First-principles data

interface between Au (111) and CaO (110) | r2SCAN+rVV10 | interfacial separation: 2.49 Å
TiMo (space group Cmmm) | r2SCAN meta-GGA | theoretical E_gap: 0.0 eV
rhombohedral NaInSe2 (11-20)/trigonal ZrS2 (0001) interface | r2SCAN+rVV10 | ideal work of separation: 0.280 J/m2 | closest atomic contact across the interface: 3.02 Å | interface dipole (ID): -0.194 eV
interface between Al (111) and YF3 (001) | r2SCAN+rVV10 (remark: this method failed a lab check: a work of adhesion's change between two substrates) | ideal work of separation: 0.570 J/m2 | adhesion energy Wad (capped at twice the metal's surface energy): 0.570 J/m2 | contact angle: 117 degrees
film of C54 RuAl2 (001) on cubic CaO (100) | r2SCAN+rVV10 with HSE06 band edges | VBM of RuAl2 relative to CaO: 3.50 eV | CBM of RuAl2 relative to CaO: -1.22 eV
1L-BN/1L-phosphorene | r2SCAN+rVV10 | binding energy between the layers: 16.9 meV/Å² | interlayer spacing: 3.53 Å | interfacial dipole shift: -0.203 eV
1L-YOBr/1L-Bi2Te3 | HSE06 with r2SCAN's spin-orbit shift | theoretical bandgap of YOBr: 5.89 eV
monolayer ZrSe2 on Ir(111) | r2SCAN+rVV10 with HSE06 band edges (remark: the sheet didn't stay whole; this method failed a lab check: a barrier's change between two contacts, against spectra) | n-SBH: 0.516 eV | p-SBH: 0.526 eV
I4/mmm MoSi2(001) on P63/mmc MoS2(0001) | r2SCAN+rVV10 with HSE06 band edges (remark: this method failed a lab check: a barrier's change between two metals on one substrate) | n-SBH: 0.639 eV | p-SBH: 0.807 eV
rhombohedral PdCoO2 (0001)/orthorhombic SnWO4 (010) interface | r2SCAN+rVV10 | closest atomic contact across the interface: 2.10 Å | interface dipole (ID): 3.80 eV
In0.3125Al0.6875As/InP on InP(110) | HSE06 + spin-orbit coupling | CBM of InP relative to In0.3125Al0.6875As: -0.400 eV | VBM of In0.3125Al0.6875As relative to InP: 0.152 eV | theoretical bandgap of In0.3125Al0.6875As: 1.63 eV | theoretical bandgap of InP: 1.38 eV
Mg3Se2S (space group Cmc2_1) | an estimate of the branch point (r2SCAN) | branch-point energy EBP above the valence-band edge: 2.24 eV
rhombohedral Y2C (10-14)/B1 CdO (100) interface | r2SCAN+rVV10 | closest atomic contact across the interface: 2.16 Å | interface dipole (ID): -0.524 eV
Zr2N (space group P42/mnm) | r2SCAN meta-GGA | energy released on reaction with solid magnesium: 0.00 eV per Mg atom | weight gain in the first step of magnesium uptake: 0.0 %
Pm-3m LaCd(111) on R-3c Ga2O3(01-12) | r2SCAN+rVV10 (remark: this method failed a lab check: work of separation) | ideal work of separation: 2.52 J/m2
P63/mmc WB2(10-12) on P4/nmm NaMgAs(001) | r2SCAN+rVV10 with HSE06 band edges (remark: this method failed a lab check: a barrier's change between two metals on one substrate) | n-SBH: 1.21 eV | p-SBH: 0.550 eV
film of cubic ZnS (100) on orthorhombic GdScO3 (100), fit 2 | r2SCAN+rVV10 with HSE06 band edges (remark: 4f levels left out) | VBM of ZnS relative to GdScO3: 1.80 eV | CBM of ZnS relative to GdScO3: -1.08 eV
Pm-3m ScPt(110) on Fm-3m Na2O(111) | r2SCAN+rVV10 | closest atomic contact across the interface: 1.90 Å | interface dipole (ID): 2.75 eV
P6/mmm HfB2(10-11) on P4/nmm AcOBr(001) | r2SCAN+rVV10 with HSE06 band edges (remark: this method failed a lab check: a barrier's change between two metals on one substrate) | n-SBH: 1.44 eV | p-SBH: 3.74 eV
CsCl-type HoMg (100) on top of cubic RuSe2 (100) | r2SCAN+rVV10 with HSE06 band edges (remark: this method failed a lab check: a barrier's change between two metals on one substrate; 4f levels left out) | n-SBH: -0.0547 eV | p-SBH: 1.28 eV
trigonal CaMg2As2 (0001)/tetragonal GeO2 (100) interface | r2SCAN+rVV10 | ideal work of separation: 0.829 J/m2 | closest atomic contact across the interface: 1.95 Å | interface dipole (ID): -2.35 eV
LaxY1−xScO3 (x = 0.5)/KxAg1−xNbO3 (x = 0.5) heterostructure, (001) orientation, at the in-plane lattice constant of SrTiO3 | a dielectric-dependent hybrid + spin-orbit coupling | VBM of La0.5Y0.5ScO3 relative to K0.5Ag0.5NbO3: -0.567 eV | theoretical bandgap of La0.5Y0.5ScO3: 6.37 eV | theoretical bandgap of K0.5Ag0.5NbO3: 2.59 eV
Ir3Mg on amorphous Al2O3 | r2SCAN meta-GGA (remark: a learned potential made the glass; this method failed a lab check: effective work function on HfO₂) | metal gate effective work function: 3.88 eV
Im-3m Na(100) on I4/mmm In(110), fit 2 | r2SCAN+rVV10 | ideal work of separation: 0.866 J/m2 | closest atomic contact across the interface: 3.09 Å | contact potential: -1.42 eV
orthorhombic ScAlN2 (010) [wurtzite (10-10)]/orthorhombic BiNbO4 (110) interface, fit 3 | r2SCAN+rVV10 | ideal work of separation: 2.13 J/m2 | closest atomic contact across the interface: 2.11 Å | interface dipole (ID): -2.03 eV
amorphous P2Sr2O7/4H-SiC stack | r2SCAN meta-GGA (remark: a learned potential made the glass) | mass density of the insulator: 3.34 g/cm^3 | high-frequency dielectric constant of the insulator: 2.42
Cd5SeS4 (space group R3m) | r2SCAN meta-GGA | total magnetic moment per atom: 0.0 μB/atom
1L-PtTeSe/1L-ZrNBr | HSE06 with r2SCAN's spin-orbit shift | theoretical bandgap of ZrNBr: 2.58 eV | theoretical bandgap of PtTeSe: 1.13 eV
Sr2YO3 (space group Immm), partner: Mg(0001), face: (1 1 0) | r2SCAN meta-GGA | W_adh with Mg(0001) (DFT, r²SCAN): 1.09 J/m2
1L-MoSTe/1L-MoxW1−xS2 (x = 0.25) | r2SCAN+rVV10 with HSE06 band edges (remark: this method failed a lab check: barrier for holes) | VBM of Mo0.25W0.75S2 relative to MoSTe: -1.16 eV
rutile-type RuO2 (110)/hexagonal MoP (10-10) interface, fit 2 | r2SCAN+rVV10 | ideal work of separation: 2.74 J/m2 | closest atomic contact across the interface: 1.59 Å | contact potential: 0.141 eV
Fm-3m Al(111) on I4/mmm CsAuCl3(112) | r2SCAN+rVV10 | closest atomic contact across the interface: 2.22 Å | interface dipole (ID): -1.45 eV